Computed values

When the Mg-vacancy pair (MgAl–VAl) in wurtzite aluminum nitride in P63mc, no. 186 (charge -1, spin 3/2, about Cs symmetry, nucleus: Al with 4 N at 1.83 to 1.90 Å, 1.83 Å from the atom with the most spin, mean of 2 alike) is calculated with DD-PBE0 on HSE06 geometries, the quadrupole coupling constant CQ(²⁷Al) is -4.36 MHz and the spin density integrated over the atom's Voronoi cell is 0.004 electrons.